Calculated properties

Formula & Symmetry & System & measured & Theory & Remark & Result \\
\hline
AgHg$_{2}$Ga & R3m, rhombohedral & - & - & PBEsol & without LO-TO splitting & ω$_{max}$(Γ) 152 1/cm \\
CuSn$_{2}$Sb & R-3m, rhombohedral & - & - & LDA & - & density of states N(E) averaged over approximately E$_{F}$ ± 0.2 eV 0.466 states/eV per atom; average v$_{F}$ 9.767 10⁵ m/s \\
Ca$_{2}$SF$_{2}$ & I4/mmm, tetragonal & - & - & r2SCAN+D4 & - & static dielectric constant ε$_{0}$ 15 \\
B2 MgTl & Pm-3m, cubic & - & formation enthalpy -12 kcal/mol (298 K) & LDA & - & heat of formation -0.1 eV/atom \\
La$_{5}$Ta$_{2}$O$_{12}$ & C2/m, monoclinic & - & - & LDA & doubtful: a missing or small moment may come from starting with too little spin, or none & density of states N(E) averaged over approximately E$_{F}$ ± 0.4 eV 0.100 states/eV per atom \\
ReB2-type RuB$_{2}$ & P6$_{3}$/mmc, hexagonal & - & - & mBEEF & - & heat of formation -0.2 eV/atom \\
ZrMoSe$_{4}$ & P-6m2, hexagonal & fixed TiMoSe$_{4}$ cell & - & PBEsol+DMFT & doubtful: differences from other cells or methods may come from unequal k-meshes, smearings or other settings & mass enhancement factor 1.018 \\
Ga$_{4}$AlP$_{4}$As & Imm2, orthorhombic & - & - & r2SCAN+SOC & - & heat of formation -0.6 eV/atom \\
ZrAl2Ge & I4/mmm & - & - & PET-OMAD-S (machine-learned potential) & - & bulk modulus B 105 GPa \\
CaAuSi2 & P63/mmc & - & - & r2SCAN & - & density of states N(E) averaged over approximately E$_{F}$ ± 0.2 eV 0.244 states/eV per atom \\
GaAl$_{2}$N$_{3}$ & Imm2, orthorhombic & - & - & r2SCAN & - & ρ 4.270 g/cm^3; nearest-neighbor distance averaged over all atoms 1.896 angstrom; lattice parameter along the a axis 3.122 angstrom; lattice parameter b 9.364 angstrom; unit-cell parameter c 4.409 angstrom; mean distance d$_{avg}$ of the 4 nearest atoms from the N site 1.911 angstrom \\
MoCdInF$_{6}$ & P312, trigonal & - & - & PET-OMat-S (machine-learned potential) & - & elastic stiffness constant C$_{44}$ 10.43 GPa; VRH Poisson's ratio 0.334; v$_{L}$ (polycrystal) 3.173 km/s; isotropic aggregate V$_{S}$ 1.583 km/s; Θ$_{D}$ (elastic) 197.3 K \\
K$_{2}$GaScO$_{4}$ & P2/m, monoclinic & - & - & r2SCAN & without LO-TO splitting & ω$_{max}$(Γ) 569 1/cm \\
LiSr$_{2}$AsO & P4/mmm, tetragonal & - & - & WC & doubtful: it includes the strain energy of another functional's geometry & heat of formation -1.7 eV/atom \\
Cu$_{4}$In & I4/m, tetragonal & - & - & PET-OMAD-S (machine-learned potential) & - & highest zone-center phonon frequency of the computed cell 198.5 1/cm \\
Ta$_{4}$CN & I-4m2, tetragonal & - & - & r2SCAN & - & density of states N(E) averaged over approximately E$_{F}$ ± 0.2 eV 0.718 states/eV per atom; unscreened plasma energy averaged over polarisation directions 3.824 eV; ab-plane unscreened plasma frequency 4.195 eV; free-carrier plasma energy in the c direction 2.945 eV; product of resistivity and electron mean free path, averaged over directions 11.71 10⁻¹⁶ Ω m²; basal-plane ρλ 9.892 10⁻¹⁶ Ω m² \\
ScInSe2 & Amm2 & on the lattice of PrInSe2 & - & SevenNet-0 (machine-learned potential) & without LO-TO splitting & ω$_{max}$(Γ) 172 1/cm \\
TeO$_{2}$ & C2, monoclinic & - & TeO2 (tetragonal 422, P41212): density 5990 kg/m³, or 5.99 g/cm³ & PBEsol & - & lattice parameter b 4.756 angstrom; unit-cell parameter c 5.368 angstrom; ρ 5.838 g/cm^3; nearest-neighbor distance averaged over all atoms 1.921 angstrom; angle β between the conventional lattice vectors a and c 95.06 deg \\
SrAuCuGe2 & I-4m2 & +1.5% biaxial strain in the (001) plane & - & MS-B86bl & - & calculated energy gap 0.0 eV \\
MgZn4Se3Te2 & Cm & -1% biaxial strain in the (001) plane & - & PBEsol & - & strain-induced change in total energy 1.267 meV per atom; average in-plane stress (tensile positive) -0.808 GPa \\
Mg$_{3}$ZnO$_{4}$ & Imm2, orthorhombic & - & - & PBEsol & without LO-TO splitting & ω$_{max}$(Γ) 552 1/cm \\
C15 TaV2 & Fd-3m & - & - & PET-OMAD-S (machine-learned potential) & - & heat of formation -0.1 eV/atom \\
La$_{4}$Rh$_{4}$PbSi$_{3}$ & I4mm, tetragonal & - & - & r2SCAN & - & frequency of the lowest Γ-point optical mode (negative values denote imaginary frequencies) 67.08 1/cm \\
CaNi$_{2}$Al & R-3m, rhombohedral & - & - & PBEsol & - & product of resistivity and electron mean free path, averaged over directions 10.25 10⁻¹⁶ Ω m²; basal-plane ρλ 7.788 10⁻¹⁶ Ω m²; c-axis resistivity–mean free path product 27.85 10⁻¹⁶ Ω m²; VRH Poisson's ratio 0.283; v$_{L}$ (polycrystal) 5.222 km/s; isotropic aggregate V$_{S}$ 2.870 km/s \\